ZnHgS$_{2}$ [P3m1] was studied in DFT-PBEsol, where its theoretical density equals 6.165 g/cm³, its mean nearest-neighbour (NN) spacing equals 2.378 Å, its a equals 3.948 Å, its c lattice constant equals 6.587 Å and its avg. distance from Zn to its 4 NNs equals 2.364 Å. AlGaSb2 [P3m1] was studied in DFT-PBE, where its theoretical E$_{g}$ equals 0.21 eV.